Relaxed structures from a DFT study of the gas-phase abstraction Ru(CH2CHCH2)2(cod) + CH3 → Ru(cyclo[CH2CH2CHCHCH2CHCHCH])(CH2CHCH2)2 + CH4; cod: 1,5-cyclooctadiene

They can include metastable forms and fragments. Learned potentials proposed many of the starting structures.

A free molecule (14 C, 21 H and 1 Ru atoms, doublet), relaxed in ωB97X-D3(BJ):
36
pbc="F F F"
Ru 0.111 0.359 0.125
C 1.649 1.849 -0.486
H 2.329 1.306 -1.147
H 1.354 2.84 -0.84
C 1.678 1.62 0.902
H 1.333 2.415 1.567
C 1.852 0.308 1.422
H 2.592 -0.358 0.972
H 1.709 0.171 2.498
C -1.234 3.168 -0.01
H -0.449 3.785 0.435
H -1.72 3.538 -0.917
C -1.578 1.921 0.536
H -2.462 1.438 0.106
C -1.014 1.34 1.713
H -1.625 0.624 2.271
H -0.426 1.988 2.37
C 0.269 -0.226 -1.989
H 0.655 0.579 -2.619
C -1.115 -0.253 -1.799
H -1.703 0.508 -2.32
C -1.861 -1.383 -1.112
H -1.602 -2.38 -1.49
H -2.943 -1.259 -1.256
C -1.514 -1.147 0.344
H -2.314 -0.682 0.923
C -0.399 -1.593 1.048
H -0.446 -1.446 2.132
C 0.579 -2.658 0.6
H 0.147 -3.662 0.767
H 1.466 -2.593 1.25
C 1.007 -2.47 -0.856
H 1.958 -2.997 -1.031
H 0.289 -2.941 -1.541
C 1.188 -0.99 -1.198
H 2.236 -0.717 -1.369

The products' complex (15 C, 25 H and 1 Ru atoms, doublet), relaxed in ωB97X-D3(BJ):
41
pbc="F F F"
Ru -1.259 0.146 -0.2
C -2.169 -1.859 0.141
H -1.409 -2.614 -0.067
H -2.741 -2.022 1.059
C -2.813 -1.176 -0.916
H -3.816 -0.774 -0.736
C -2.088 -0.706 -2.039
H -2.614 -0.052 -2.742
H -1.32 -1.329 -2.503
C -1.458 2.281 -0.905
H -1.325 2.493 -1.97
H -0.852 2.89 -0.233
C -2.695 1.75 -0.49
H -3.433 1.504 -1.261
C -2.875 1.213 0.811
H -2.456 1.725 1.682
H -3.814 0.689 1.017
C 0.014 1.078 1.34
H -0.521 1.944 1.736
C -0.404 -0.181 1.797
H -1.227 -0.195 2.518
C 0.49 -1.401 1.836
H 1.189 -1.326 2.691
H -0.14 -2.282 2.035
C 1.254 -1.596 0.52
H 2.238 -1.11 0.563
H 1.462 -2.667 0.371
C 0.483 -1.073 -0.689
H 0.191 -1.857 -1.393
C 0.729 0.195 -1.283
H 0.566 0.284 -2.361
C 1.478 1.25 -0.666
H 4.005 0.183 -0.724
H 1.833 2.076 -1.288
C 1.416 1.416 0.825
H 2.178 0.811 1.35
H 1.647 2.46 1.086
C 4.853 -0.396 -0.328
H 4.879 -0.305 0.767
H 4.73 -1.454 -0.603
H 5.794 -0.014 -0.749

The reactants' complex (15 C, 25 H and 1 Ru atoms, doublet), relaxed in ωB97X-D3(BJ):
41
pbc="F F F"
Ru -0.698 -0.09 -0.423
C -2.13 -1.806 -0.355
H -1.632 -2.671 -0.796
H -2.66 -2.007 0.581
C -2.62 -0.761 -1.17
H -3.446 -0.153 -0.786
C -1.873 -0.265 -2.267
H -2.236 0.644 -2.756
H -1.349 -0.951 -2.938
C -0.299 2.093 -0.691
H -0.183 2.481 -1.708
H 0.497 2.368 0.002
C -1.613 1.867 -0.226
H -2.44 2.009 -0.93
C -1.863 1.144 0.967
H -1.253 1.314 1.857
H -2.901 0.871 1.183
C 0.88 0.116 1.081
H 0.645 0.981 1.707
C 0.154 -1.06 1.339
H -0.585 -1.023 2.146
C 0.676 -2.447 1.028
H 1.431 -2.741 1.782
H -0.156 -3.159 1.137
C 1.255 -2.548 -0.392
H 2.341 -2.373 -0.385
H 1.129 -3.576 -0.766
C 0.585 -1.586 -1.368
H 0.015 -2.084 -2.156
C 1.078 -0.304 -1.672
H 0.853 0.093 -2.668
C 2.31 0.291 -1.022
H 3.219 -0.171 -1.451
H 2.357 1.358 -1.289
C 2.293 0.144 0.507
H 2.839 -0.759 0.821
H 2.839 0.986 0.961
C 0.635 3.442 2.778
H 1.671 3.571 2.458
H 0.417 2.967 3.736
H -0.181 3.797 2.146
